* Li$_2$SnSSe$_2$ (No. 44): r2SCAN meta-GGA (remark: without LO-TO splitting) highest optical phonon frequency at Γ 352 cm-1
* SrHg$_2$Al$_2$ (No. 139): HSE12s (remark: without LO-TO splitting) highest optical phonon frequency at Γ 214 cm-1
* MnTiF6 (Fm-3m), -2% uniaxial strain along [111]: DFT (PBEsol) (remark: without LO-TO splitting) highest optical phonon frequency at Γ 618 cm-1
* Hf$_2$PdSi$_2$ (No. 71): r2SCAN meta-GGA (remark: without LO-TO splitting) highest optical phonon frequency at Γ 461 cm-1
* Zr$_2$N$_2$Te (No. 194), at 10 GPa: HSE06 hybrid DFT (remark: without LO-TO splitting) highest optical phonon frequency at Γ 656 cm-1
* Ga3AlAs3Sb (R3m), +1.2% shear strain between [0001] and [1-100]: GAM (remark: without LO-TO splitting) highest optical phonon frequency at Γ 313 cm-1
* ZrRuCoSi$_2$ (No. 119): SevenNet-0 (machine-learned potential) (remark: without LO-TO splitting) highest optical phonon frequency at Γ 463 cm-1
* Ti$_5$Te (No. 65), at 12 GPa: DFT (PBEsol) (remark: without LO-TO splitting) highest optical phonon frequency at Γ 296 cm-1
* LiSbTe2 (R-3m): DFT (PBEsol) (remark: without LO-TO splitting) highest optical phonon frequency at Γ 218 cm-1
* TaSi2 (Cmcm): MACE-MPA-0 (machine-learned potential) (remark: without LO-TO splitting) highest optical phonon frequency at Γ 423 cm-1
* Hf3TiC4 (I4/mmm): PET-OMat-S (machine-learned potential) (remark: without LO-TO splitting) highest optical phonon frequency at Γ 656 cm-1
* Ga$_5$As$_2$Sb$_3$ (No. 119): DFT (PBEsol) (remark: without LO-TO splitting) highest optical phonon frequency at Γ 247 cm-1